DD-PBE0 on HSE06 geometries run on B1 magnesia, complex of Mg-site Li and O-site N, q = +1, S = 1/2, approximately C1 symmetry (remark: this charge is never the stable one) finished: net spin on all the Li atoms = 0.00 electrons, net spin on all the Mg atoms = 0.06 electrons, net spin on all the N atoms = 0.74 electrons, net spin on all the O atoms = 0.21 electrons